| Crystal | Space group | Case | Functional | Result |
|---|---|---|---|---|
| AlIn2As2Sb | Imm2, no. 44 | +2.4% uniaxial strain along [001], other dimensions held | DFT (LDA) | strain energy 3.434 meV per atom; axial stress under uniaxial loading (tensile positive) 1.917 GPa |
| Al2CoRh | P4/mmm, no. 123 | -0.75% uniaxial strain along [100] | DFT-PBE | lattice parameter c 2.956 angstrom; volumetric mass density 7.108 g/cc; mean nearest-neighbour distance 2.532 angstrom; shortest Al–neighbor distance in the first coordination shell 2.532 angstrom; first-shell Al bond distance (max.) 2.546 angstrom; mean transverse normal strain 0.200 % |